First-principles data

substitutional nitrogen on the silicon site in the vicinity of the polar-face 4H-SiC/SiO<sub>2</sub> interface, 0.6 Å from the SiO<sub>2</sub>/4H-SiC(000-1) interface (C face, interface 2), on the SiC side, site bonded to 4 C; TASK (remark: one site in one model; shallow levels aren't counted; includes a wider rearrangement of the stack); stable charge state at the VBM of 4H-SiC 1 e; stable charge state for E<sub>F</sub> at the 4H-SiC conduction band minimum -1 e